[r2SCAN+rVV10 with HSE06 band edges] cubic CdSe(100)/tetragonal BaTiO3(100) interface: valence-band edge of the film above that of the substrate = 2.23 eV, conduction-band edge of the film above that of the substrate = 0.34 eV
[r2SCAN+rVV10 with HSE06 band edges] Cc Cu2SnS3(010) on Fd-3m Ca2Nb2O7(110): valence-band edge of the film above that of the substrate = 0.91 eV, conduction-band edge of the film above that of the substrate = -1.41 eV
[r2SCAN+rVV10 with HSE06 band edges] cubic PbS(100)/hexagonal MoTe2(0001) interface: valence-band edge of the film above that of the substrate = 0.55 eV
[r2SCAN+rVV10 with HSE06 band edges] monoclinic As2Se3(010)/trigonal SrMg2Bi2(0001) interface: valence-band edge of the film above that of the substrate = -1.72 eV, conduction-band edge of the film above that of the substrate = -0.32 eV
[r2SCAN+rVV10 with HSE06 band edges] monoclinic La2SiO5(010)/monoclinic HfO2(11-1) interface: valence-band edge of the film above that of the substrate = -0.16 eV, conduction-band edge of the film above that of the substrate = 0.41 eV
[r2SCAN+rVV10 with HSE06 band edges] F-43m ZnS(110) on I-42d CuAlS2(110), fit 3 (remark: this method missed its lab check): valence-band edge of the film above that of the substrate = -0.72 eV, conduction-band edge of the film above that of the substrate = -0.46 eV
[r2SCAN+rVV10 with HSE06 band edges] cubic GaN(110)/spinel MgSc2S4(110) interface: valence-band edge of the film above that of the substrate = -0.12 eV, conduction-band edge of the film above that of the substrate = 0.27 eV
[r2SCAN+rVV10 with dielectric-dependent hybrid r2SCAN band edges] cubic Ge(110)/cubic SiGe(110) interface, lattice match 2 (remark: this method missed its lab check): valence-band edge of the film above that of the substrate = 0.36 eV, conduction-band edge of the film above that of the substrate = -0.04 eV